With PBE+D3(BJ), we obtain for W<sub>3</sub>MoTe<sub>3</sub>Se<sub>5</sub> in Pm (remark: doubtful) a lattice parameter β (conventional cell) of 93.35 °.